DFT results

crystal  space group  system  functional  remark  energy of substitution [eV]
Pb4SSe2Te  R3m  Sb-for-Pb substitution (next to 3 Se and 3 Te), 1 in 16  PET-MAD-S 1.6 (machine-learned potential)  -  1.45
ZnScMg2  I4/mmm  Ta-for-Sc substitution, 1 in 10  DFT-r2SCAN  doubtful  1.73